Computed values

[r²SCAN] LiAgB2Se4 (space group I-4), on the lattice of LiAgB2S4 (remark: without LO-TO splitting): highest zone-center phonon = 701 cm⁻¹
[PBEsol] RbKBaSrI6 (space group R3, No. 146): bulk modulus = 13 GPa
[r²SCAN] AuSn2Sb (space group R-3m, No. 166): formation energy = -0.03 eV per atom
[PBEsol] MgCdZn4S6 (space group Pmm2, No. 25): calculated band gap = 1.88 eV
[r²SCAN] zinc-blende BP (space group F-43m), -2.4% uniaxial strain along [001]: lowest optical phonon at the zone centre (negative if imaginary) = 829.4 cm⁻¹
[r²SCAN] Cs2ScCl5 (space group P4/mmm, No. 123): calculated band gap = 3.95 eV
[rev-vdW-DF2] InYO2 (space group P6_3/mmc, No. 194): formation energy = -1.80 eV per atom
[rev-vdW-DF2] Y2ZrP3 (space group I4/mmm, No. 139), under biaxial strain of -0.5% in the (001) plane: volume = 20.6 Å³ per atom
[HSE06] Ag2CdZrS4 (space group I-42m, No. 121): electron effective mass = 0.82 electron masses
[HSE12s] Pd4Au4Ge (space group I4/mmm, No. 139): bulk modulus = 116 GPa
[HSE06] InB3SbAs3 (space group Pm, No. 6) (remark: doubtful): calculated smallest direct gap = 0.645 eV
[HSE03] NiAl2 (space group P-62m), on the lattice of IrAl2: density of states within about 0.2 eV of the Fermi level = 0.323 states/eV per atom
[rSCAN] Sc3Pt2 (space group P-3m1): density of states within about 0.2 eV of the Fermi level = 0.493 states/eV per atom
[optB88-vdW+U] beta-Co2As2O7, at 15 GPa: magnetic moment = 0.55 μB per atom
[HSE06] AlAsO4 (space group F-43m, No. 216) (remark: doubtful: two programs disagree under PBEsol): calculated smallest direct gap = 6.100 eV
[PET-OMAD-S (machine-learned potential)] Y2AlSi2 (space group Immm), -1% biaxial strain in the (001) plane: energy relative to the unstrained cell = 2.253 meV/atom, mean in-plane stress, positive in tension = -1.840 GPa